Simulation summary

1. aminated m-HfO2(001) with 3.8 bridging NH2/nm² and 3.8 bridging OH/nm², surface O atom (bonded to H and 2 Hf; donating an H bond to O; 0.4 Å below the adsorbate-free surface's top heavy atom) beside reacted ClF3 (split into ClF (with no bond to the surface) and 2 × F (on Hf)), areal coverage of 0.95 per square nanometer: HSE06 ΔSCF on r2SCAN+rVV10 geometries (remark: its lab check passed, but had no case like this; the surface is metastable, as it has a lower form; other products may be lower) core-level O 1s binding energy (from the vacuum level of the adsorbate-free surface, calibrated to one measured line) 535.92 eV, core-level O 1s binding-energy shift (relative to the substrate's own line) 1.22 eV
2. Si(100)-(2×1) with two H atoms per dimer, one at each end, C atom (in C7H9Mn; bonded to 3 H and C) of the adsorbed product of the step Si-H* + Mn(EtCp)2 → Si-Mn(EtCp)* + EtCpH, areal coverage of 0.85 per square nanometer: HSE06 ΔSCF on r2SCAN+rVV10 geometries (remark: its lab check passed, but had no case like this; the product may have lower forms) core-level C 1s binding energy (from the vacuum level of the adsorbate-free surface, calibrated to one measured line) 289.89 eV
3. alpha-quartz silica, Si-site P complexed with Si-site P, μ_tot(q = +1) = 1 μB, μ_tot(q = 0) = 0 μB: r2SCAN (remark: one charge is never the lowest (negative U); such energies were too low in their lab check) vertical emission energy if radiative (electron capture at charge +1) 1.43 eV, vertical photoionization energy (electron release from charge 0) 5.64 eV, vertical emission energy if radiative (hole capture at charge 0) 0.97 eV, vertical photoionization energy (hole release from charge +1) 5.18 eV
4. fourth transition state in the aqueous cleavage of the Ge-N bond of GeF3-NH2 (a cluster model of the oxidised surface of a nitride of Ge) by H2O2 (keeping its O-O bond), 3 further explicit waters, etchant at 1 mol/L, associative path; at this point: Ge-O forms: B3LYP-D4/C-PCM Ge-N distance (bond to the leaving group) 1.997 Å, magnitude of the imaginary frequency 77 cm-1, Ge-O distance (forming bond) 3.218 Å, angle between the forming bond and the bond to the leaving group 83 degrees
5. H/Ge(001)-(2×1), H-covered everywhere but the reaction site, reaction F* + H* → HF(g) (recombinative desorption) at the two atoms of one dimer (Ge-F and Ge-H), 2.56 nm² slab cell: rev-vdW-DF2//r2SCAN+rVV10 (remark: r2SCAN+rVV10 missed its lab check on barriers) activation barrier 1.53 eV, reverse barrier (from the adsorbed products) 0.37 eV
6. monoclinic zirconia (P21/c), O-site F complexed with O-site N, charge -1, spin 1/2, on the O site with 4 Zr at a mean 2.21 Å and the O site with 3 Zr at a mean 2.09 Å, about C1 symmetry, nucleus: Zr with 6 O at 2.10 to 2.30 Å and 1 F at 2.18 Å, with the most spin: r2SCAN on HSE06 geometries (remark: not checked against measurements) quadrupole coupling eQVzz/h of ⁹¹Zr -18.6 MHz
7. monoclinic gallium oxide, Ga-site Zn complexed with an interstitial Li atom, charge +1, spin 1/2, on the Ga site with 4 O at a mean 1.84 Å, about C1 symmetry, nucleus: Ga with 4 O at 1.81 to 1.90 Å, 1.9 Å from the atom with the most spin: PBEsol on HSE06 geometries (remark: the isotropic part lacks core polarization) isotropic ⁶⁹Ga hyperfine coupling a -46.9 MHz, axial ⁶⁹Ga hyperfine coupling b (A∥ = a + 2b) -1.26 MHz
8. aq. Br2 oxidation of AlCl2(H2O)-PH2 (Al-P bond, AlP cluster model), 3 more waters included explicitly, 1 mol dm⁻³ etchant, oxidation proceeds stepwise: ωB97M-V/SMD//B3LYP-D4 (remark: this method missed its lab check; no saddle was found, so a constrained structure stands in for it; includes the metal's uptake of water; the metal may hold too few waters) Gibbs energy of the first transition state relative to the separated reactants (P-Br forms and Br-Br breaks, 25 °C) 1.3 kJ/mol
9. amorphous ternary oxide containing gallium and zinc in a mole ratio of 1 to 2, Zn atom (bonded to 3 O; to 4 O without the defect; 2.47 Å from the defect) at an O vacancy (charge +2; the missing O was bonded to 4 Zn; nearest metals Zn at 2.4 Å, Zn at 2.5 Å, Zn at 2.7 Å, Zn at 2.8 Å and Zn at 3.2 Å): HSE06 on r2SCAN geometries (remark: such values missed their lab check; a learned potential made the glass) quadrupole coupling C_Q of ⁶⁷Zn 49.8 MHz
10. aluminum nitride, Al-site Mg complexed with an interstitial H atom, charge -1, spin 1/2, about Cs symmetry, nucleus: Al with 4 N at 1.87 to 1.92 Å and 1 H at 1.97 Å, 1.97 Å from the atom with the most spin, mean of 2 alike: PBEsol on HSE06 geometries (remark: this charge is never the stable one; the isotropic part lacks core polarization) isotropic ²⁷Al hyperfine coupling a -2.34 MHz, axial ²⁷Al hyperfine coupling b (A∥ = a + 2b) 1.62 MHz
11. the reaction HCl* → Cl* + H* on Ni-terminated δ-Ni2Si(100) (axes b < a < c) precovered with 5.7 Cl per nm², 1.05 nm² cell: harmonic transition-state theory on r2SCAN+rVV10//rev-vdW-DF2 (remark: the same calculation in rev-vdW-DF2 missed its lab check on clean surfaces' barriers; an adsorbed state may be short-lived) log10 of the forward rate constant in s⁻¹ (200 °C) 10.6, log10 of the forward rate constant in s⁻¹ (300 °C) 11.1, log10 of the forward rate constant in s⁻¹ (400 °C) 11.5
12. HfZrO4 (Pc), vacancy of O next to a vacancy of O, on the O site with 2 Hf + 1 Zr neighbours at a mean 2.11 Å and the O site with 2 Hf + 2 Zr neighbours at a mean 2.19 Å, net spin 0 μB at charge -2 and 1 μB at charge -3: HSE06 (remark: one charge is never the lowest (negative U)) mass-weighted displacement ΔQ between the charge states (-2/-3) 2.40 amu^½ Å, largest displacement of an atom between the charge states (-2/-3) 0.14 Å
13. CH3 on N(CH3)2/Mo(110) at a precoverage of 4.5 N(CH3)2/nm², simulation cell of 1.12 nm² in the surface plane: r2SCAN+rVV10//rev-vdW-DF2 (remark: the same calculation in rev-vdW-DF2 missed its lab check on clean surfaces; the layer rearranges into a higher form than its reference, and a lower one may exist) adsorption energy (negative if bound) -2.12 eV, change in adsorption energy from the clean surface (positive if weaker) 0.53 eV
14. bare GaN(10-10), Cl atom (bonded to Ga of the surface) of reacted AlCl3 (split into AlCl2 (on Ga and N) and Cl (on Ga)), coverage 1.01 per nm²: r2SCAN ΔSCF on r2SCAN+rVV10 geometries (remark: not checked against measurements; other products may be lower) core-level Cl 2p3/2 binding-energy shift (relative to Cl bonded to Al in gaseous AlCl3) -3.37 eV, initial-state part of the Cl 2p3/2 shift (relative to Cl bonded to Al in gaseous AlCl3) -1.40 eV, final-state (screening) part of the Cl 2p3/2 shift (relative to Cl bonded to Al in gaseous AlCl3) -1.97 eV
15. Al vacancy near the SiO2/Al0.25Ga0.75N interface, polar faces of Al0.25Ga0.75N, 3.1 Å into the Al0.25Ga0.75N from interface 1, the metal face, (0001), of Al0.25Ga0.75N against SiO2, at a site bonded to 4 N, Fermi level at the VBM of Al0.25Ga0.75N, against fcc Al: r2SCAN (remark: one site in one model; the defect moves or rebonds away from this site; not converged with the cell's size; an unsure charge correction; not checked against measurements) formation energy (charge +4) 8.44 eV
16. reconstructed, unterminated β-Si3N4(0001) slab, one impact of a neutral 50 eV Ar atom, tilted 55° from normal incidence, impact parameter 0.82 Å relative to N 0.5 Å under the top and 1.53 Å relative to Si 1.9 Å under the top, 0 K: r2SCAN molecular dynamics (remark: one trajectory, not a mean) greatest depth of the Ar (below the host's highest atom, negative above it) 0.50 Å, closest approach of the projectile to any N atom 1.55 Å, closest approach of the projectile to any Si atom 1.54 Å, greatest recoil energy of any of the slab's Si atoms 9.82 eV, greatest recoil energy of any of the slab's N atoms 7.62 eV